* ordered MgTe₀.₂₅Se₀.₇₅ (R3m), Br dopant on a Se site (Br_Se) (site 1 of 3), under -3% of biaxial strain in the (0001) plane (on the ordered crystal's own axes), 1 in 12: DFT (PBE) a 4.197 angstrom, c-axis lattice parameter 43.99 angstrom, average nearest-neighbor distance at the 4-coordinate dopant site 2.784 angstrom, change in average atomic volume 1.230 %
* ordered Mg₀.₅Zn₀.₅S₀.₅Se₀.₅ (Pmm2), As dopant on a Se site (As_Se), 12.5% As: DFT (PBE) net spin magnetic moment per cell 0.998 μB, maximum local spin moment 0.300 μB
* ordered In₀.₆Ga₀.₄P₀.₂As₀.₈ (Cm), neutral As vacancy (V_As) (next to 3 Ga and 1 In), 30-atom cell, from the pure elements: DFT (PBEsol) defect formation energy 2.86 eV
* Sn₇ZnO₈ (Cm), 2D form, 1 layer: PBE+D3(BJ) cleavage energy 0.49 J/m²